Relaxed structures from a DFT study of an adatom of Sb on free-standing monolayer 1T-ZrS2

They can include metastable forms and reference structures, such as a clean host or a free molecule. Learned potentials proposed many of the starting structures, and made any amorphous part.

A slab (S72SbZr36, charge -2, net moment 1 μB), relaxed in r2SCAN+rVV10:
109
Lattice="22.0701 0 0 -11.035 19.1132 0 0 0 19" pbc="T T F"
S 9.172 1.075 7.246
S 12.87 1.057 7.216
S 11 4.279 7.239
S 14.72 4.264 7.22
S 0.02 16.963 7.248
S 16.56 1.058 7.275
S 7.3 4.274 7.343
S 16.593 7.43 7.272
S 12.854 7.467 7.266
S -3.644 10.596 7.29
S 14.709 10.639 7.304
S -5.523 13.804 7.31
S -1.808 13.78 7.281
S 3.734 16.94 7.342
S -3.689 16.985 7.28
S 5.479 1.079 7.375
S 18.479 4.217 7.367
S -1.784 7.397 7.377
S 5.482 7.451 7.432
S 9.153 7.489 7.36
S 0.039 10.587 7.362
S 3.693 10.618 7.441
S 10.999 10.682 7.42
S 1.886 13.769 7.353
S -7.414 16.98 7.429
S 0.018 4.195 7.536
S 3.603 4.221 7.493
S 1.837 7.406 7.455
S 7.348 10.687 7.494
S 5.561 13.803 7.504
S 12.836 13.866 7.466
S 20.375 0.987 7.648
S 7.458 16.91 7.596
S 1.677 0.991 7.701
S 9.183 13.944 7.685
S 10.957 17.043 7.865
Zr 12.867 3.194 8.635
Zr 11.022 0.006 8.656
Zr 14.695 0.004 8.707
Zr 9.191 3.188 8.701
Zr 16.543 3.198 8.711
Zr 11.034 6.385 8.713
Zr 14.704 6.384 8.671
Zr 16.554 9.549 8.719
Zr -3.67 12.736 8.713
Zr -1.828 15.929 8.697
Zr 1.842 15.93 8.747
Zr -3.694 19.111 8.734
Zr 18.347 0.017 8.773
Zr 5.515 3.185 8.843
Zr 7.354 6.378 8.819
Zr 18.393 6.36 8.773
Zr -1.833 9.546 8.782
Zr 12.866 9.587 8.763
Zr -7.344 12.73 8.793
Zr 0.008 12.736 8.77
Zr -5.486 15.931 8.783
Zr 3.65 0.011 8.864
Zr -0.007 6.344 8.918
Zr 3.668 6.361 8.903
Zr 1.841 9.55 8.869
Zr 5.517 9.568 8.898
Zr 9.198 9.574 8.871
Zr 3.688 12.755 8.887
Zr 11.016 12.787 8.945
Zr 5.521 15.96 8.922
Zr 1.822 3.141 9.032
Zr 20.209 3.141 8.958
Zr 7.367 12.773 9.015
Zr -9.125 15.914 8.989
Zr 9.203 15.972 9.394
Zr 11.003 18.994 9.498
S 11.045 2.128 10.108
S 14.66 2.151 10.118
S 12.875 5.299 10.115
S -1.808 18.049 10.134
S 1.797 18.078 10.143
S 7.405 2.112 10.199
S 9.227 5.291 10.187
S 16.504 5.328 10.157
S -3.7 8.502 10.197
S 11.068 8.463 10.222
S 14.733 8.471 10.157
S -5.476 11.657 10.182
S -1.85 11.689 10.199
S -3.63 14.85 10.174
S -0.019 14.881 10.177
S -5.412 18.023 10.235
S 18.247 2.21 10.273
S 5.546 5.304 10.297
S -1.901 5.352 10.321
S -0.031 8.524 10.297
S 3.666 8.5 10.332
S 7.367 8.473 10.307
S 12.966 11.613 10.271
S 1.797 11.693 10.281
S -7.223 14.805 10.297
S 3.598 14.891 10.295
S 5.375 18.119 10.261
S 3.749 2.116 10.366
S 1.839 5.346 10.395
S 9.211 11.638 10.395
S 5.469 11.664 10.381
S 7.209 14.845 10.539
S -8.842 17.972 10.541
S -0.038 2.219 10.571
S 11.32 14.642 10.592
S 8.713 18.4 10.647
Sb 10.384 17.027 11.784

A slab (S72SbZr36, charge -2, net moment 1 μB), relaxed in r2SCAN+rVV10:
109
Lattice="22.0701 0 0 -11.035 19.1132 0 0 0 19" pbc="T T F"
S 9.186 7.385 7.236
S 12.875 7.404 7.242
S 7.34 10.616 7.214
S 11.041 10.618 7.212
S 14.726 10.649 7.243
S 11.04 4.182 7.343
S -1.836 7.424 7.306
S 1.824 7.415 7.299
S 5.499 7.395 7.262
S 16.563 7.423 7.276
S -3.673 10.657 7.276
S 0.002 10.658 7.283
S 3.661 10.654 7.264
S 9.197 13.815 7.274
S 12.89 13.878 7.342
S 9.197 1.021 7.435
S 3.641 4.182 7.421
S 7.33 4.179 7.361
S 14.718 4.203 7.373
S 18.433 4.197 7.431
S -5.51 13.863 7.351
S -1.833 13.855 7.358
S 1.842 13.871 7.371
S 5.502 13.897 7.363
S -3.686 17.003 7.443
S 5.462 1.018 7.498
S 12.934 1.009 7.493
S -0.036 4.179 7.469
S -7.378 17.029 7.507
S 0.023 17.002 7.455
S 3.715 17.031 7.534
S 11.054 17.117 7.6
S 1.726 0.98 7.688
S 16.695 0.955 7.701
S 7.351 17.152 7.65
S 20.224 0.967 7.868
Zr 9.192 9.546 8.63
Zr 7.346 6.363 8.71
Zr 11.036 6.365 8.699
Zr 14.724 6.358 8.731
Zr 5.511 9.541 8.663
Zr 12.875 9.542 8.651
Zr -5.523 9.564 8.691
Zr -1.838 9.565 8.706
Zr 1.845 9.561 8.71
Zr 7.351 12.729 8.707
Zr 11.041 12.724 8.706
Zr 14.711 12.742 8.744
Zr 9.191 3.179 8.82
Zr 12.876 3.182 8.844
Zr 3.656 6.348 8.76
Zr 0.004 6.385 8.789
Zr 18.374 6.392 8.778
Zr 3.687 12.748 8.766
Zr -3.677 12.751 8.765
Zr 0.007 12.752 8.775
Zr 9.204 15.881 8.777
Zr 1.811 3.147 8.947
Zr 5.502 3.178 8.874
Zr 16.558 3.155 8.862
Zr -5.533 15.929 8.889
Zr -1.834 15.932 8.868
Zr 1.867 15.935 8.915
Zr 12.846 15.913 8.925
Zr -3.688 19.107 8.903
Zr 0.014 19.109 8.905
Zr 14.761 0.007 9.032
Zr -1.861 3.248 9
Zr 5.566 15.932 8.957
Zr -7.388 19.106 9.021
Zr 10.994 19.096 9.396
Zr 18.511 0.031 9.499
S 7.365 8.502 10.11
S 11.027 8.502 10.104
S 14.7 8.522 10.129
S 9.198 11.62 10.114
S 12.873 11.629 10.14
S 9.196 5.347 10.186
S 5.529 5.355 10.221
S 12.861 5.358 10.197
S 16.525 5.414 10.232
S -3.688 8.545 10.167
S 0.001 8.543 10.175
S 3.689 8.524 10.15
S 5.525 11.628 10.151
S -5.52 11.655 10.172
S -1.84 11.665 10.192
S 1.844 11.657 10.188
S 7.371 2.143 10.31
S 11.026 2.151 10.299
S 1.853 5.425 10.27
S -1.853 5.457 10.297
S 7.353 14.695 10.273
S 11.048 14.706 10.263
S -7.338 14.781 10.295
S -3.667 14.82 10.28
S -0.009 14.822 10.293
S 3.672 14.788 10.317
S -1.836 18.036 10.334
S 3.708 2.159 10.4
S 14.685 2.188 10.366
S -5.479 18.015 10.385
S 1.808 18.03 10.396
S 18.279 2.467 10.544
S -9.104 17.932 10.543
S 0.055 2.484 10.598
S 5.453 17.969 10.572
S 9.135 17.457 10.655
Sb 20.528 0.48 11.788

A slab (S72SbZr36, charge +2, net moment 1 μB), relaxed in HSE06:
109
Lattice="22.0655 0 0 -11.0328 19.1093 0 0 0 19" pbc="T T F"
S 1.899 1.118 7.201
S 20.2 1.077 7.17
S 11.014 16.907 7.2
S 5.553 1.107 7.339
S 16.463 1.122 7.265
S 0.033 4.204 7.325
S 18.293 4.291 7.263
S -1.839 7.424 7.32
S -3.684 10.604 7.329
S 0.017 10.606 7.331
S 12.851 13.748 7.336
S -5.519 13.784 7.309
S -1.827 13.796 7.317
S 1.856 13.793 7.332
S -7.343 16.98 7.267
S -3.663 16.999 7.311
S 0.008 16.999 7.332
S 3.684 16.991 7.323
S 7.408 16.979 7.325
S 9.2 1.096 7.375
S 12.852 1.091 7.364
S 3.753 4.283 7.357
S 7.368 4.271 7.44
S 11.017 4.272 7.432
S 14.664 4.273 7.379
S 1.876 7.417 7.37
S 5.541 7.424 7.442
S 12.841 7.432 7.43
S 16.514 7.433 7.361
S 3.708 10.599 7.384
S 7.373 10.599 7.441
S 11.018 10.593 7.438
S 14.684 10.594 7.371
S 9.2 13.718 7.355
S 5.548 13.777 7.37
S 9.191 7.433 7.475
Zr -10.972 19.075 8.375
Zr 18.272 0.073 8.557
Zr 20.106 3.249 8.556
Zr 1.984 3.253 8.676
Zr -0.003 6.376 8.745
Zr -1.832 9.562 8.747
Zr -3.665 12.736 8.744
Zr 9.208 15.765 8.675
Zr -9.158 15.888 8.685
Zr -5.493 15.911 8.713
Zr -1.829 15.916 8.746
Zr 5.51 15.925 8.746
Zr -7.305 19.097 8.687
Zr 12.846 3.193 8.84
Zr 16.475 3.228 8.79
Zr -3.695 6.418 8.765
Zr 14.691 6.389 8.838
Zr -5.518 9.567 8.781
Zr 1.834 9.561 8.779
Zr -7.334 12.729 8.762
Zr 0.003 12.738 8.76
Zr 3.67 12.741 8.78
Zr 1.836 15.915 8.75
Zr -3.658 19.096 8.765
Zr -0.011 19.105 8.785
Zr 3.627 19.101 8.768
Zr 5.581 3.182 8.863
Zr 9.208 3.188 8.863
Zr 3.699 6.415 8.869
Zr 7.368 6.373 8.915
Zr 11.028 6.373 8.906
Zr 9.197 9.542 8.914
Zr 12.877 9.541 8.859
Zr 5.521 9.552 8.855
Zr 7.327 12.699 8.867
Zr 11.068 12.686 8.86
S -9.272 18.093 10.03
S -0.071 2.054 10.101
S 18.417 2.107 10.088
S -1.853 5.245 10.124
S 5.565 18.092 10.126
S 9.22 18.144 10.101
S 3.637 2.088 10.176
S 14.724 2.109 10.226
S 1.818 5.254 10.195
S 16.569 5.305 10.225
S -3.663 8.492 10.202
S -0.011 8.467 10.192
S -5.503 11.693 10.199
S -1.837 11.673 10.184
S 1.833 11.681 10.208
S -7.364 14.893 10.157
S -3.685 14.866 10.168
S 0.005 14.863 10.186
S 3.695 14.885 10.194
S 7.392 14.908 10.195
S 11.044 14.915 10.174
S -5.548 18.04 10.159
S -1.845 18.029 10.203
S 1.848 18.036 10.205
S 7.354 2.081 10.268
S 11.038 2.095 10.267
S 5.499 5.289 10.301
S 9.198 5.289 10.328
S 12.89 5.298 10.293
S 3.651 8.504 10.274
S 7.339 8.503 10.328
S 11.053 8.501 10.327
S 14.738 8.504 10.263
S 5.495 11.695 10.274
S 9.203 11.703 10.299
S 12.908 11.701 10.265
Sb 21.298 0.444 11.83

A slab (S72SbZr36, charge +1, net moment 2 μB), relaxed in HSE06:
109
Lattice="22.0655 0 0 -11.0328 19.1093 0 0 0 19" pbc="T T F"
S 1.827 1.054 6.864
S 5.572 1.106 6.869
S 9.198 1.08 6.94
S 20.149 1.106 6.882
S -0.031 4.253 6.909
S 3.685 4.253 6.902
S 7.363 4.256 6.938
S -1.862 7.431 6.924
S 1.828 7.436 6.903
S 5.519 7.433 6.917
S 9.196 7.429 6.942
S 16.528 7.427 6.948
S -3.696 10.611 6.917
S -0.013 10.619 6.907
S 3.67 10.621 6.906
S 7.354 10.613 6.916
S 11.027 10.604 6.934
S 14.696 10.603 6.934
S 12.861 13.732 6.865
S -5.533 13.789 6.893
S -1.847 13.807 6.898
S 1.83 13.812 6.908
S 5.506 13.809 6.903
S 9.191 13.792 6.9
S -7.378 17 6.856
S -3.674 17.009 6.896
S -0.004 17.006 6.921
S 3.665 17.007 6.926
S 7.333 17.01 6.909
S 11.033 17.001 6.863
S 12.864 1.081 6.952
S 16.527 1.08 6.952
S 11.03 4.254 6.965
S 14.696 4.254 6.971
S 18.361 4.255 6.951
S 12.863 7.428 6.962
Zr 3.767 0.062 8.191
Zr 21.957 0.063 8.198
Zr 12.863 15.815 8.189
Zr 1.829 3.201 8.301
Zr -0.007 6.385 8.337
Zr 3.665 6.385 8.331
Zr -1.846 9.562 8.345
Zr 1.829 9.564 8.337
Zr 5.504 9.562 8.341
Zr -3.677 12.743 8.326
Zr -0.006 12.743 8.335
Zr 3.664 12.743 8.338
Zr 7.335 12.743 8.33
Zr -5.516 15.924 8.287
Zr -1.841 15.922 8.329
Zr 1.829 15.927 8.348
Zr 5.5 15.923 8.338
Zr 9.175 15.925 8.299
Zr 7.388 0.003 8.364
Zr 11.035 0.007 8.372
Zr 14.689 0.007 8.379
Zr 18.337 0.003 8.38
Zr 5.525 3.228 8.366
Zr 9.195 3.197 8.392
Zr 12.862 3.194 8.407
Zr 16.529 3.197 8.403
Zr 20.198 3.227 8.38
Zr 7.353 6.384 8.366
Zr 11.026 6.373 8.399
Zr 14.698 6.374 8.405
Zr 18.371 6.384 8.376
Zr 9.18 9.549 8.364
Zr 12.862 9.548 8.387
Zr 16.544 9.549 8.367
Zr 11 12.71 8.362
Zr 14.724 12.71 8.36
S 0.002 2.092 9.735
S 3.661 2.091 9.728
S -7.389 14.894 9.72
S -3.707 14.878 9.749
S 11.052 14.892 9.725
S -9.201 18.05 9.7
S -5.561 18.061 9.723
S 9.222 18.06 9.735
S 7.335 2.122 9.798
S 11.018 2.119 9.824
S 14.7 2.119 9.83
S 18.388 2.124 9.812
S -1.835 5.321 9.8
S 1.832 5.295 9.758
S 5.495 5.318 9.791
S 9.173 5.318 9.819
S 12.859 5.316 9.838
S 16.548 5.32 9.828
S -3.678 8.508 9.799
S -0.005 8.498 9.774
S 3.665 8.496 9.771
S 7.336 8.505 9.794
S 11.015 8.507 9.817
S 14.707 8.509 9.819
S -5.517 11.695 9.787
S -1.85 11.691 9.769
S 1.828 11.683 9.771
S 5.508 11.688 9.77
S 9.175 11.692 9.788
S 12.863 11.695 9.793
S -0.017 14.865 9.771
S 3.672 14.864 9.775
S 7.364 14.875 9.757
S -1.854 18.038 9.791
S 1.826 18.04 9.803
S 5.508 18.037 9.802
Sb -9.188 18.045 12.144

A slab (S72SbZr36, charge +1), relaxed in HSE06:
109
Lattice="22.0655 0 0 -11.0328 19.1093 0 0 0 19" pbc="T T F"
S 9.191 1.089 7.209
S 12.86 1.077 7.196
S 16.497 1.103 7.171
S 11.001 4.274 7.24
S 14.673 4.268 7.202
S 18.326 4.271 7.172
S -1.812 7.408 7.229
S 12.832 7.446 7.241
S 16.53 7.434 7.197
S -3.666 10.599 7.182
S 0.028 10.596 7.221
S 14.685 10.605 7.209
S -5.515 13.786 7.169
S -1.813 13.786 7.175
S 1.871 13.788 7.22
S -7.353 16.985 7.176
S -3.664 16.992 7.168
S 0.021 16.985 7.181
S 3.711 16.974 7.228
S 5.524 1.105 7.25
S 0.038 4.191 7.329
S 3.681 4.231 7.335
S 7.322 4.262 7.305
S 1.854 7.397 7.306
S 5.502 7.42 7.328
S 9.166 7.448 7.308
S 3.697 10.605 7.282
S 7.358 10.635 7.328
S 11.003 10.638 7.305
S 5.554 13.805 7.305
S 9.21 13.806 7.335
S 12.838 13.773 7.25
S 7.423 16.981 7.328
S 1.768 1.044 7.393
S 20.331 1.002 7.351
S 11.013 17.056 7.393
Zr 18.3 0.093 8.533
Zr 20.101 3.215 8.533
Zr 11.02 -0.002 8.613
Zr 12.838 3.195 8.642
Zr -3.694 6.412 8.641
Zr 14.685 6.394 8.643
Zr -5.521 9.567 8.613
Zr -1.834 9.556 8.631
Zr -7.333 12.74 8.625
Zr -3.663 12.734 8.596
Zr 0.007 12.736 8.638
Zr -9.157 15.901 8.633
Zr -5.493 15.911 8.596
Zr -1.826 15.915 8.596
Zr 1.84 15.919 8.631
Zr -7.316 19.089 8.633
Zr -3.666 19.09 8.625
Zr 3.633 19.103 8.64
Zr 1.937 3.194 8.732
Zr 9.196 3.186 8.682
Zr 16.469 3.231 8.659
Zr -0.018 6.358 8.728
Zr 11.02 6.377 8.711
Zr 1.833 9.552 8.691
Zr 5.517 9.554 8.735
Zr 12.872 9.553 8.683
Zr 3.677 12.746 8.691
Zr 9.235 15.834 8.732
Zr 5.518 15.946 8.727
Zr 5.556 3.175 8.785
Zr 3.675 6.394 8.789
Zr 7.355 6.373 8.759
Zr 9.192 9.554 8.759
Zr 7.333 12.73 8.789
Zr 11.061 12.71 8.785
Zr -10.934 19.053 9.012
S 18.335 2.154 10.047
S -5.493 11.679 10.048
S -3.661 14.854 10.028
S -1.827 18.027 10.048
S 7.387 2.076 10.132
S 11.036 2.105 10.084
S 14.684 2.131 10.074
S -1.904 5.294 10.072
S 9.206 5.29 10.149
S 12.878 5.305 10.096
S 16.529 5.328 10.074
S -3.686 8.505 10.065
S -0.024 8.5 10.115
S 11.055 8.492 10.15
S 14.728 8.5 10.084
S -1.842 11.679 10.055
S 1.824 11.687 10.106
S 12.928 11.674 10.132
S -7.305 14.847 10.059
S -0.003 14.866 10.055
S 3.66 14.881 10.114
S -5.477 18.013 10.059
S 1.825 18.049 10.064
S 5.497 18.111 10.071
S 3.691 2.08 10.173
S 1.822 5.293 10.183
S 5.521 5.302 10.198
S 3.659 8.512 10.176
S 7.347 8.498 10.185
S 5.491 11.685 10.176
S 9.202 11.678 10.198
S 7.36 14.886 10.183
S 11.077 14.873 10.173
S -8.987 17.928 10.165
S -0.179 2.247 10.275
S 8.998 18.141 10.275
Sb 21.411 0.378 11.832

A slab (S72SbZr36, net moment 1 μB), relaxed in HSE06:
109
Lattice="22.0655 0 0 -11.0328 19.1093 0 0 0 19" pbc="T T F"
S 12.86 1.087 7.248
S 0.013 16.977 7.248
S 9.177 1.1 7.274
S 16.534 1.099 7.285
S 11.003 4.299 7.312
S 14.714 4.28 7.3
S -3.655 10.582 7.332
S -5.526 13.796 7.316
S -1.816 13.775 7.285
S 1.873 13.766 7.345
S -3.684 16.994 7.273
S 3.713 16.958 7.321
S 5.5 1.108 7.37
S 18.458 4.227 7.43
S 7.309 4.291 7.391
S -1.795 7.39 7.438
S 16.575 7.425 7.352
S 9.16 7.491 7.435
S 12.847 7.474 7.364
S 0.026 10.574 7.386
S 14.689 10.616 7.362
S -7.379 16.999 7.37
S 3.602 4.232 7.524
S 1.826 7.398 7.496
S 5.484 7.445 7.479
S 3.687 10.602 7.454
S 7.355 10.66 7.518
S 10.996 10.669 7.483
S 5.556 13.792 7.477
S 12.815 13.834 7.461
S 7.434 16.924 7.519
S 20.37 1.008 7.645
S 0.01 4.203 7.578
S 9.189 13.901 7.633
S 1.675 1.018 7.692
S 10.963 17.076 7.792
Zr 7.345 0.007 8.732
Zr 11.012 0.014 8.664
Zr 14.666 0.009 8.712
Zr 18.312 0.052 8.691
Zr 9.19 3.192 8.745
Zr 12.857 3.199 8.697
Zr -3.666 12.734 8.711
Zr -1.823 15.93 8.683
Zr 1.828 15.927 8.72
Zr 3.663 0.041 8.81
Zr 16.528 3.22 8.772
Zr -3.671 6.365 8.833
Zr 11.027 6.381 8.799
Zr 14.699 6.386 8.752
Zr -1.833 9.544 8.818
Zr -5.508 9.552 8.766
Zr 12.877 9.569 8.846
Zr -7.33 12.736 8.787
Zr 0.001 12.732 8.762
Zr -5.461 15.938 8.761
Zr 5.518 3.197 8.861
Zr 3.661 6.362 8.933
Zr 7.348 6.375 8.869
Zr 1.833 9.547 8.884
Zr 5.501 9.559 8.912
Zr 9.179 9.555 8.937
Zr 3.671 12.749 8.856
Zr 11.018 12.728 8.941
Zr -9.081 15.936 8.858
Zr 5.487 15.959 8.867
Zr 1.827 3.15 9.044
Zr 20.206 3.142 8.98
Zr -0.009 6.343 8.963
Zr 7.334 12.751 8.984
Zr 9.169 15.931 9.184
Zr 11.017 18.992 9.468
S 11.039 2.113 10.136
S 14.661 2.13 10.149
S -1.808 18.042 10.121
S 1.801 18.064 10.127
S 7.398 2.103 10.209
S 9.215 5.286 10.235
S 12.875 5.293 10.182
S 16.508 5.316 10.218
S -3.695 8.511 10.238
S 14.734 8.486 10.221
S -5.48 11.684 10.19
S -1.849 11.703 10.196
S -7.253 14.837 10.242
S -3.634 14.858 10.15
S -0.014 14.885 10.154
S 3.611 14.897 10.247
S -5.42 18.026 10.195
S 5.401 18.11 10.2
S 3.751 2.095 10.349
S 18.259 2.13 10.266
S 5.54 5.299 10.322
S -0.026 8.53 10.318
S 3.663 8.509 10.346
S 7.348 8.483 10.341
S 11.06 8.475 10.286
S 1.803 11.707 10.265
S 12.939 11.668 10.286
S -1.896 5.335 10.357
S 1.842 5.336 10.415
S 5.468 11.688 10.355
S 9.202 11.675 10.392
S 7.245 14.876 10.45
S -8.828 17.949 10.447
S 11.228 14.786 10.509
S -0.034 2.187 10.567
S 8.73 18.269 10.553
Sb 10.469 17.043 11.752

A slab (S72SbZr36, charge -1, net moment 2 μB), relaxed in HSE06:
109
Lattice="22.0655 0 0 -11.0328 19.1093 0 0 0 19" pbc="T T F"
S -3.678 10.615 7.046
S 0.001 10.613 7.048
S -1.844 13.804 7.039
S 1.842 13.803 7.049
S 0.001 16.987 7.048
S 5.518 1.088 7.099
S 9.191 1.068 7.066
S 12.882 1.062 7.061
S 16.579 1.052 7.118
S 0.005 4.222 7.132
S 3.671 4.229 7.136
S 7.344 4.241 7.098
S 11.034 4.246 7.067
S 14.728 4.236 7.078
S 18.411 4.226 7.117
S -1.831 7.417 7.073
S 1.837 7.419 7.08
S 5.517 7.425 7.081
S 9.195 7.43 7.069
S 12.871 7.43 7.066
S 16.554 7.421 7.059
S 3.68 10.615 7.062
S 7.36 10.619 7.08
S 11.032 10.628 7.096
S 14.703 10.616 7.065
S -5.532 13.814 7.072
S 5.526 13.809 7.081
S 9.205 13.816 7.134
S 12.849 13.787 7.098
S -3.696 16.994 7.073
S 3.694 16.986 7.074
S 7.378 16.994 7.132
S -7.399 17.011 7.167
S 1.733 0.999 7.34
S 20.341 0.995 7.327
S 11.034 17.108 7.34
Zr 7.377 -0.002 8.529
Zr 11.039 0.006 8.48
Zr 3.749 0.073 8.533
Zr 9.196 3.191 8.511
Zr 12.869 3.187 8.497
Zr 16.549 3.185 8.544
Zr -3.669 6.363 8.514
Zr -0.003 6.364 8.535
Zr 3.674 6.375 8.528
Zr 7.362 6.377 8.519
Zr 11.031 6.37 8.508
Zr 14.707 6.371 8.496
Zr 9.191 9.544 8.518
Zr 12.868 9.549 8.509
Zr 16.547 9.546 8.478
Zr -1.842 9.555 8.485
Zr 1.837 9.555 8.493
Zr 5.518 9.553 8.504
Zr -7.343 12.721 8.527
Zr -3.684 12.745 8.476
Zr -0.003 12.742 8.476
Zr 3.677 12.741 8.493
Zr 7.349 12.74 8.527
Zr 12.844 15.826 8.533
Zr -5.529 15.932 8.538
Zr -1.847 15.927 8.477
Zr 1.836 15.927 8.486
Zr 5.521 15.93 8.536
Zr 3.688 19.106 8.514
Zr 18.407 0.005 8.59
Zr 1.841 3.188 8.597
Zr 5.534 3.217 8.588
Zr 20.232 3.166 8.59
Zr 11.014 12.708 8.586
Zr 9.193 15.92 8.596
Zr -11.026 19.106 9.081
S 11.039 2.117 9.933
S 12.873 5.308 9.939
S 16.542 5.324 9.95
S -3.679 8.509 9.926
S -0.006 8.517 9.934
S 3.669 8.513 9.944
S 14.718 8.491 9.932
S -5.5 11.667 9.934
S -1.841 11.684 9.912
S 1.827 11.685 9.921
S 5.495 11.675 9.943
S -3.664 14.855 9.93
S -0.007 14.861 9.912
S 3.654 14.855 9.935
S -1.821 18.038 9.935
S 1.824 18.041 9.928
S 3.708 2.135 10.035
S 7.38 2.125 9.974
S 14.694 2.122 9.95
S 18.354 2.143 10.021
S 5.519 5.34 9.987
S 9.197 5.312 9.953
S -1.851 5.358 9.984
S 1.843 5.359 9.991
S 7.343 8.5 9.953
S 11.031 8.489 9.952
S 9.168 11.66 9.986
S 12.883 11.655 9.972
S -7.335 14.819 9.977
S 7.314 14.832 9.991
S 11.038 14.829 10.034
S 5.468 18.033 9.985
S -5.47 18.052 9.978
S 0 2.343 10.151
S -8.944 17.903 10.163
S 9.005 17.938 10.151
Sb -10.351 18.721 11.961

A slab (S72SbZr36, charge -1), relaxed in HSE06:
109
Lattice="22.0655 0 0 -11.0328 19.1093 0 0 0 19" pbc="T T F"
S 12.863 1.05 7.179
S 9.159 1.069 7.223
S 16.557 1.055 7.245
S 10.99 4.273 7.203
S 14.717 4.26 7.183
S 16.59 7.428 7.235
S 12.848 7.461 7.231
S 0.02 16.951 7.225
S 18.476 4.217 7.338
S 7.287 4.268 7.326
S 9.142 7.483 7.331
S -3.64 10.593 7.261
S 0.043 10.585 7.343
S 14.705 10.634 7.267
S -5.524 13.802 7.284
S -1.804 13.773 7.256
S 1.892 13.761 7.345
S 3.74 16.925 7.326
S -3.696 16.979 7.258
S 5.46 1.071 7.372
S -1.78 7.396 7.356
S 1.836 7.406 7.442
S 5.475 7.452 7.422
S 3.694 10.621 7.437
S 10.994 10.67 7.39
S 12.833 13.864 7.439
S -7.427 16.98 7.428
S 0.022 4.195 7.526
S 3.596 4.216 7.486
S 7.34 10.695 7.486
S 5.567 13.799 7.511
S 20.379 0.992 7.636
S 7.479 16.888 7.617
S 1.672 0.988 7.718
S 9.175 13.968 7.713
S 10.935 17.043 7.895
Zr 11.016 0.002 8.612
Zr 12.863 3.189 8.585
Zr 14.699 6.382 8.619
Zr 14.687 -0.001 8.665
Zr 18.343 0.019 8.718
Zr 9.187 3.183 8.663
Zr 16.539 3.201 8.669
Zr 11.03 6.378 8.667
Zr 18.391 6.36 8.732
Zr -1.831 9.544 8.749
Zr 16.553 9.544 8.672
Zr 12.863 9.581 8.717
Zr -3.67 12.731 8.671
Zr 0.009 12.731 8.743
Zr -5.491 15.924 8.747
Zr -1.828 15.922 8.662
Zr 1.844 15.922 8.719
Zr -3.701 19.102 8.707
Zr 5.51 3.18 8.823
Zr 7.35 6.373 8.787
Zr 1.843 9.547 8.848
Zr 9.196 9.566 8.833
Zr -7.345 12.721 8.752
Zr 3.637 0.003 8.873
Zr 20.202 3.143 8.929
Zr -0.008 6.342 8.893
Zr 3.666 6.358 8.881
Zr 5.517 9.565 8.88
Zr 3.691 12.753 8.88
Zr 11.01 12.782 8.901
Zr 5.529 15.959 8.913
Zr 1.82 3.144 9.024
Zr 7.372 12.77 9.016
Zr -9.133 15.897 8.98
Zr 9.235 15.986 9.473
Zr 11.001 19.011 9.505
S 11.046 2.123 10.052
S 14.656 2.15 10.062
S 9.231 5.284 10.134
S 12.876 5.292 10.056
S 16.498 5.324 10.1
S -3.701 8.499 10.148
S 14.732 8.462 10.097
S -5.472 11.648 10.129
S -3.629 14.839 10.124
S -0.019 14.877 10.138
S -1.803 18.041 10.087
S 1.797 18.078 10.092
S 7.41 2.107 10.16
S 18.237 2.199 10.22
S 11.071 8.452 10.169
S 12.967 11.6 10.215
S -1.851 11.684 10.153
S -5.403 18.007 10.202
S 5.375 18.131 10.214
S 3.751 2.116 10.346
S 5.55 5.301 10.263
S -1.906 5.357 10.281
S -0.033 8.523 10.259
S 3.667 8.496 10.304
S 7.373 8.464 10.265
S 1.794 11.689 10.253
S -7.214 14.785 10.256
S 3.596 14.892 10.267
S 1.838 5.352 10.366
S 9.225 11.62 10.356
S 5.47 11.655 10.359
S 11.32 14.619 10.547
S 7.207 14.84 10.539
S -8.834 17.936 10.531
S -0.049 2.244 10.552
S 8.686 18.361 10.6
Sb 10.432 17.224 11.821
